Simulation summary

We ran r²SCAN on AuCu3-type MgPd3 (remark: metallic, and in good metals electrons carry most of the heat) and found that its B/G is 3.53, its longitudinal elastic wave velocity (vl) is 4.59 km/s, its shear sound velocity is 2.08 km/s, its average acoustic velocity is 2.34 km/s, its θD is 282 K and its minimum lattice contribution to the thermal conductivity is 0.79 W/m-K.
When rhombohedral Au2SbTe (R-3m) is calculated with r²SCAN (remark: metallic, and in good metals electrons carry most of the heat), the B/G is 4.13, the longitudinal elastic wave velocity (vl) is 3.25 km/s, the shear sound velocity is 1.39 km/s, the average acoustic velocity is 1.57 km/s, the θD is 163 K and the minimum lattice contribution to the thermal conductivity is 0.41 W/m-K.
When Fe2CoSn3 (Cmmm) is calculated with r²SCAN (remark: metallic, and in good metals electrons carry most of the heat), the B/G is 1.91, the longitudinal elastic wave velocity (vl) is 4.45 km/s, the shear sound velocity is 2.47 km/s, the average acoustic velocity is 2.75 km/s, the θD is 311 K and the minimum lattice contribution to the thermal conductivity is 0.75 W/m-K.
We ran r²SCAN on orthorhombic Co3GaNd3 (Cmcm) (remark: metallic, and in good metals electrons carry most of the heat) and found that its B/G is 3.78, its longitudinal elastic wave velocity (vl) is 3.49 km/s, its shear sound velocity is 1.54 km/s, its average acoustic velocity is 1.74 km/s, its θD is 188 K and its minimum lattice contribution to the thermal conductivity is 0.48 W/m-K.
When cubic InIrY4 (F-43m) is calculated with r²SCAN (remark: metallic, and in good metals electrons carry most of the heat), the B/G is 2.14, the longitudinal elastic wave velocity (vl) is 4.01 km/s, the shear sound velocity is 2.15 km/s, the average acoustic velocity is 2.40 km/s, the θD is 239 K and the minimum lattice contribution to the thermal conductivity is 0.52 W/m-K.
We ran r²SCAN on orthorhombic C2LaNaO6 (Pmc21) and found that its B/G is 2.28, its longitudinal elastic wave velocity (vl) is 5.56 km/s, its shear sound velocity is 2.93 km/s, its average acoustic velocity is 3.27 km/s, its θD is 426 K and its minimum lattice contribution to the thermal conductivity is 1.2 W/m-K.
When monoclinic C14H8S4 (Cc) is calculated with r2SCAN+rVV10, the B/G is 1.96, the longitudinal elastic wave velocity (vl) is 3.45 km/s, the shear sound velocity is 1.90 km/s, the average acoustic velocity is 2.12 km/s, the θD is 277 K and the minimum lattice contribution to the thermal conductivity is 0.78 W/m-K.
When orthorhombic Ge4Pd4Tm3 (Immm) is calculated with r²SCAN (remark: metallic, and in good metals electrons carry most of the heat), the B/G is 1.96, the longitudinal elastic wave velocity (vl) is 4.59 km/s, the shear sound velocity is 2.53 km/s, the average acoustic velocity is 2.82 km/s, the θD is 320 K and the minimum lattice contribution to the thermal conductivity is 0.78 W/m-K.
When trigonal BaGe4O9 (P321) is calculated with r²SCAN, the B/G is 2.02, the longitudinal elastic wave velocity (vl) is 5.68 km/s, the shear sound velocity is 3.10 km/s, the average acoustic velocity is 3.46 km/s, the θD is 435 K and the minimum lattice contribution to the thermal conductivity is 1.2 W/m-K.
When triclinic C13H17ClN2O (P-1) is calculated with r2SCAN+rVV10, the B/G is 1.98, the longitudinal elastic wave velocity (vl) is 4.02 km/s, the shear sound velocity is 2.21 km/s, the average acoustic velocity is 2.46 km/s, the θD is 354 K and the minimum lattice contribution to the thermal conductivity is 1.1 W/m-K.
When Sc2MgPd4Al (P4/mmm) is calculated with r²SCAN (remark: metallic, and in good metals electrons carry most of the heat), the B/G is 3.20, the longitudinal elastic wave velocity (vl) is 4.98 km/s, the shear sound velocity is 2.34 km/s, the average acoustic velocity is 2.63 km/s, the θD is 308 K and the minimum lattice contribution to the thermal conductivity is 0.83 W/m-K.
We ran r2SCAN+U+rVV10 on orthorhombic CoMoO6Te (P21212) and found that its B/G is 2.00, its longitudinal elastic wave velocity (vl) is 4.67 km/s, its shear sound velocity is 2.56 km/s, its average acoustic velocity is 2.85 km/s, its θD is 363 K and its minimum lattice contribution to the thermal conductivity is 0.99 W/m-K.
We ran r²SCAN on tetragonal MnSi3V4 (I4/mcm) (remark: metallic, and in good metals electrons carry most of the heat) and found that its B/G is 1.51, its longitudinal elastic wave velocity (vl) is 7.94 km/s, its shear sound velocity is 4.71 km/s, its average acoustic velocity is 5.21 km/s, its θD is 666 K and its minimum lattice contribution to the thermal conductivity is 1.8 W/m-K.
We ran r²SCAN on tetragonal InMgPd14 (P4/mmm) (remark: metallic, and in good metals electrons carry most of the heat) and found that its B/G is 3.49, its longitudinal elastic wave velocity (vl) is 4.59 km/s, its shear sound velocity is 2.09 km/s, its average acoustic velocity is 2.36 km/s, its θD is 283 K and its minimum lattice contribution to the thermal conductivity is 0.79 W/m-K.
We ran r²SCAN on hexagonal Al6LaPt4 (P-6m2) (remark: metallic, and in good metals electrons carry most of the heat) and found that its B/G is 2.53, its longitudinal elastic wave velocity (vl) is 4.90 km/s, its shear sound velocity is 2.49 km/s, its average acoustic velocity is 2.79 km/s, its θD is 323 K and its minimum lattice contribution to the thermal conductivity is 0.83 W/m-K.
We ran r²SCAN on tetragonal Pd4Si3SnSr2 (P-4m2) (remark: metallic, and in good metals electrons carry most of the heat) and found that its B/G is 2.64, its longitudinal elastic wave velocity (vl) is 4.68 km/s, its shear sound velocity is 2.35 km/s, its average acoustic velocity is 2.63 km/s, its θD is 291 K and its minimum lattice contribution to the thermal conductivity is 0.72 W/m-K.
We ran r²SCAN on orthorhombic Hf2In3Mg3 (Pmmm) (remark: metallic, and in good metals electrons carry most of the heat) and found that its B/G is 1.48, its longitudinal elastic wave velocity (vl) is 4.41 km/s, its shear sound velocity is 2.63 km/s, its average acoustic velocity is 2.91 km/s, its θD is 314 K and its minimum lattice contribution to the thermal conductivity is 0.71 W/m-K.
We ran r²SCAN on tetragonal GeIn4S3 (I4/mmm) (remark: metallic, and in good metals electrons carry most of the heat) and found that its B/G is 1.97, its longitudinal elastic wave velocity (vl) is 4.38 km/s, its shear sound velocity is 2.41 km/s, its average acoustic velocity is 2.68 km/s, its θD is 285 K and its minimum lattice contribution to the thermal conductivity is 0.65 W/m-K.
When orthorhombic O5RhScSr2 (Cmc21) is calculated with r²SCAN, the B/G is 2.30, the longitudinal elastic wave velocity (vl) is 5.30 km/s, the shear sound velocity is 2.78 km/s, the average acoustic velocity is 3.11 km/s, the θD is 390 K and the minimum lattice contribution to the thermal conductivity is 1.1 W/m-K.
We ran r2SCAN+rVV10 on MgSnSb2 (I-42d) and found that its B/G is 2.33, its longitudinal elastic wave velocity (vl) is 3.76 km/s, its shear sound velocity is 1.96 km/s, its average acoustic velocity is 2.20 km/s, its θD is 201 K and its minimum lattice contribution to the thermal conductivity is 0.41 W/m-K.
When orthorhombic AlCsH4 is calculated with r²SCAN, the B/G is 2.13, the longitudinal elastic wave velocity (vl) is 2.63 km/s, the shear sound velocity is 1.41 km/s, the average acoustic velocity is 1.58 km/s, the θD is 174 K and the minimum lattice contribution to the thermal conductivity is 0.42 W/m-K.
We ran r²SCAN on trigonal Hf3TiZn8 (P3m1) (remark: metallic, and in good metals electrons carry most of the heat) and found that its B/G is 1.56, its longitudinal elastic wave velocity (vl) is 4.82 km/s, its shear sound velocity is 2.83 km/s, its average acoustic velocity is 3.14 km/s, its θD is 373 K and its minimum lattice contribution to the thermal conductivity is 0.93 W/m-K.
We ran r2SCAN+rVV10 on tetragonal Cu2GaInTe4 (I-4) and found that its B/G is 2.24, its longitudinal elastic wave velocity (vl) is 3.81 km/s, its shear sound velocity is 2.01 km/s, its average acoustic velocity is 2.25 km/s, its θD is 220 K and its minimum lattice contribution to the thermal conductivity is 0.47 W/m-K.
We ran r²SCAN on Ti2Ta2Ir (I4/mmm) (remark: metallic, and in good metals electrons carry most of the heat) and found that its B/G is 3.60, its longitudinal elastic wave velocity (vl) is 4.48 km/s, its shear sound velocity is 2.02 km/s, its average acoustic velocity is 2.28 km/s, its θD is 267 K and its minimum lattice contribution to the thermal conductivity is 0.74 W/m-K.
When tetragonal CdP2 (I4122) is calculated with r²SCAN, the B/G is 1.85, the longitudinal elastic wave velocity (vl) is 4.60 km/s, the shear sound velocity is 2.58 km/s, the average acoustic velocity is 2.87 km/s, the θD is 303 K and the minimum lattice contribution to the thermal conductivity is 0.68 W/m-K.
We ran r²SCAN on orthorhombic AuRb3Sn4 (Pmmn) and found that its B/G is 1.96, its longitudinal elastic wave velocity (vl) is 2.35 km/s, its shear sound velocity is 1.30 km/s, its average acoustic velocity is 1.45 km/s, its θD is 126 K and its minimum lattice contribution to the thermal conductivity is 0.24 W/m-K.
We ran r²SCAN on orthorhombic GdSi (Pnma) (remark: metallic, and in good metals electrons carry most of the heat) and found that its B/G is 1.37, its longitudinal elastic wave velocity (vl) is 5.04 km/s, its shear sound velocity is 3.07 km/s, its average acoustic velocity is 3.39 km/s, its θD is 359 K and its minimum lattice contribution to the thermal conductivity is 0.78 W/m-K.
We ran r2SCAN+U on monoclinic MoNb2O6 (P2/c) and found that its B/G is 2.09, its longitudinal elastic wave velocity (vl) is 7.24 km/s, its shear sound velocity is 3.92 km/s, its average acoustic velocity is 4.37 km/s, its θD is 570 K and its minimum lattice contribution to the thermal conductivity is 1.6 W/m-K.
We ran r²SCAN on Sc4Pt2Cu3 (P-3m1) (remark: metallic, and in good metals electrons carry most of the heat) and found that its B/G is 3.83, its longitudinal elastic wave velocity (vl) is 4.16 km/s, its shear sound velocity is 1.83 km/s, its average acoustic velocity is 2.07 km/s, its θD is 239 K and its minimum lattice contribution to the thermal conductivity is 0.66 W/m-K.
When Li2O2 (Pnma) is calculated with r²SCAN, the B/G is 1.66, the longitudinal elastic wave velocity (vl) is 7.90 km/s, the shear sound velocity is 4.57 km/s, the average acoustic velocity is 5.07 km/s, the θD is 753 K and the minimum lattice contribution to the thermal conductivity is 2.4 W/m-K.
When tetragonal AgAu2Ga (P4/mmm) is calculated with r²SCAN (remark: metallic, and in good metals electrons carry most of the heat), the B/G is 12.9, the longitudinal elastic wave velocity (vl) is 3.03 km/s, the shear sound velocity is 0.80 km/s, the average acoustic velocity is 0.92 km/s, the θD is 106 K and the minimum lattice contribution to the thermal conductivity is 0.39 W/m-K.
When CaY2Zn2 (Cmcm) is calculated with r²SCAN (remark: metallic, and in good metals electrons carry most of the heat), the B/G is 1.50, the longitudinal elastic wave velocity (vl) is 4.39 km/s, the shear sound velocity is 2.61 km/s, the average acoustic velocity is 2.89 km/s, the θD is 292 K and the minimum lattice contribution to the thermal conductivity is 0.62 W/m-K.